Calculated properties

tetragonal Ag$_{8}$As(100) slab (space group I4/mmm), 8.7 Å thick film / DFT-PBEsol / DOS near E$_{F}$ (about ±0.2 eV): 0.341 states/eV per atom
Nb5Sn (space group Cmmm), (100) surface, 4.6 Å film / DFT-PBEsol / DOS near E$_{F}$ (about ±0.2 eV): 0.904 states/eV per atom
Zr2Co2Sn, (100) film, about 11 Å thick (on the ordered crystal's own axes) / HISS / DOS near E$_{F}$ (about ±0.2 eV): 0.342 states/eV per atom
tetragonal Fe$_{3}$Co$_{4}$(101) slab (space group I4/mmm), 8.3 Å thick film / DFT-PBEsol / DOS near E$_{F}$ (about ±0.2 eV): 0.843 states/eV per atom / spin polarization near E$_{F}$: -63.10 % / maximum atom-resolved spin moment: 2.951 μB
rhombohedral Mg$_{5}$Y(10$\bar{1}$0) slab (space group R32), 8.0 Å thick film / vdW-DF-C09 / DOS near E$_{F}$ (about ±0.2 eV): 0.777 states/eV per atom
tetragonal CaPtCuGa$_{2}$(100) slab (space group I$\bar{4}$m2), 8.2 Å thick film / BEEF-vdW / DOS near E$_{F}$ (about ±0.2 eV): 0.430 states/eV per atom
ThIrBi, (110) film, about 7 Å thick, with La for the outermost Th / optB86b-vdW / DOS near E$_{F}$ (about ±0.2 eV): 0.856 states/eV per atom
NiSe2 (space group I41/amd), (110) surface, 9.7 Å film / DFT (r2SCAN) / DOS near E$_{F}$ (about ±0.2 eV): 0.531 states/eV per atom
AuAl (space group Pnma), (010) surface, 3.5 Å film / DFT (r2SCAN) (remark: doubtful) / DOS near E$_{F}$ (about ±0.2 eV): 0.407 states/eV per atom
rhombohedral Pt$_{2}$AuCu (space group R$\bar{3}$m) / DFT-PBEsol / DOS near E$_{F}$ (about ±0.2 eV): 0.529 states/eV per atom / average v$_{F}$: 6.645 10⁵ m/s / G$_{H}$: 64.97 GPa / Young's modulus E in the Hill approximation: 178.0 GPa / single-crystal elastic constant C11: 371.9 GPa / single-crystal elastic constant C12: 180.4 GPa
tetragonal SrMg$_{2}$PtGe (space group I4mm) / DFT-PBEsol / DOS near E$_{F}$ (about ±0.2 eV): 0.460 states/eV per atom / G$_{H}$: 26.91 GPa / Young's modulus E in the Hill approximation: 70.43 GPa / single-crystal elastic constant C11: 95.35 GPa / single-crystal elastic constant C12: 29.97 GPa / single-crystal elastic constant C13: 50.82 GPa
tetragonal TiPd$_{3}$(100) slab (space group I4/mmm), 3.9 Å thick film / DFT-PBEsol / DOS near E$_{F}$ (about ±0.2 eV): 1.032 states/eV per atom
Pd8AgGa2 (space group C2/m), (110) surface, 3.8 Å film / r2SCAN+SOC / DOS near E$_{F}$ (about ±0.2 eV): 0.540 states/eV per atom
hexagonal Ru$_{2}$IrCo(11$\bar{2}$0) slab (space group P$\bar{6}$m2), 4.0 Å thick film / DFT-PBEsol / DOS near E$_{F}$ (about ±0.2 eV): 1.546 states/eV per atom / spin polarization near E$_{F}$: -2.06 % / maximum atom-resolved spin moment: 1.672 μB
orthorhombic Au$_{2}$Sn$_{2}$Sb (space group Cmc2$_{1}$) / HSE12s / DOS near E$_{F}$ (about ±0.2 eV): 0.364 states/eV per atom
tetragonal Ti$_{2}$Ru(100) slab (space group I4/mmm), 6.1 Å thick film / DFT-PBEsol / DOS near E$_{F}$ (about ±0.2 eV): 1.330 states/eV per atom
tetragonal Zr$_{8}$Au(100) slab (space group I4/mmm), 9.6 Å thick film / hybrid DFT (HSE06) / DOS near E$_{F}$ (about ±0.2 eV): 0.871 states/eV per atom
monoclinic Nb$_{2}$Te$_{3}$(010) slab (space group P2$_{1}$/m), 3.6 Å thick film / DFT-PBEsol / DOS near E$_{F}$ (about ±0.2 eV): 0.930 states/eV per atom
orthorhombic HfNiSi$_{3}$ (space group Cmmm) / r2SCAN+rVV10 / DOS near E$_{F}$ (about ±0.2 eV): 0.189 states/eV per atom
Ag2Cu5 (space group R-3m), (11-20) surface, 5.3 Å film / DFT (r2SCAN) / DOS near E$_{F}$ (about ±0.2 eV): 0.321 states/eV per atom
YTiNbIr2 (space group I-4m2), (100) surface, 4.3 Å film / r2SCAN+SOC / DOS near E$_{F}$ (about ±0.2 eV): 0.821 states/eV per atom
Ba2PtNi (space group R3m) / DFT-PBEsol / DOS near E$_{F}$ (about ±0.2 eV): 0.901 states/eV per atom / average v$_{F}$: 2.101 10⁵ m/s / spin polarization near E$_{F}$: -5.11 % / maximum atom-resolved spin moment: 0.124 μB
tetragonal Sc$_{5}$IrPt$_{4}$(101) slab (space group P4/mmm), 12.8 Å thick film / vdW-DF-cx (remark: doubtful) / DOS near E$_{F}$ (about ±0.2 eV): 0.517 states/eV per atom
tetragonal WMo(100) slab (space group P4/nmm), 6.7 Å thick film / DFT (LDA) / DOS near E$_{F}$ (about ±0.2 eV): 0.869 states/eV per atom
cubic WMnFeAl(110) slab (space group F$\bar{4}$3m), 8.2 Å thick film / DFT-PBEsol / DOS near E$_{F}$ (about ±0.2 eV): 0.842 states/eV per atom / spin polarization near E$_{F}$: -28.91 % / maximum atom-resolved spin moment: 2.436 μB
Pt$_{6}$Cu$_{5}$Sb, (001) thin film, ~12 Å thick, indexed on the ordered crystal's axes, outermost Cu replaced by Au / DFT-PBEsol / DOS near E$_{F}$ (about ±0.2 eV): 0.476 states/eV per atom
Tm (thulium), (001) thin film, ~8 Å thick, outermost Tm replaced by Zr / DFT (r2SCAN) (remark: doubtful) / DOS near E$_{F}$ (about ±0.2 eV): 2.808 states/eV per atom / spin polarization near E$_{F}$: -53.15 %
tetragonal RbMnSe$_{2}$ (space group I$\bar{4}$m2) / hybrid DFT (HSE06) / DOS near E$_{F}$ (about ±0.2 eV): 0.298 states/eV per atom / spin polarization near E$_{F}$: 100 % / maximum atom-resolved spin moment: 4.186 μB
orthorhombic Ti$_{2}$NbCo$_{3}$(001) slab (space group Imma), 11.7 Å thick film / DFT (r2SCAN) / DOS near E$_{F}$ (about ±0.2 eV): 0.871 states/eV per atom
hexagonal LaHfAu$_{2}$Ga$_{2}$(11$\bar{2}$0) slab (space group P$\bar{6}$m2), 4.4 Å thick film / hybrid DFT (HSE06) / DOS near E$_{F}$ (about ±0.2 eV): 0.914 states/eV per atom
CrP (chromium monophosphide), (100) thin film, ~9 Å thick, outermost Cr replaced by V / DFT (r2SCAN) (remark: doubtful) / DOS near E$_{F}$ (about ±0.2 eV): 0.404 states/eV per atom / spin polarization near E$_{F}$: 12.38 % / maximum atom-resolved spin moment: 1.765 μB
tetragonal TaAl(001) slab (space group I4$_{1}$/amd), 10.7 Å thick film / DFT (r2SCAN) / DOS near E$_{F}$ (about ±0.2 eV): 0.515 states/eV per atom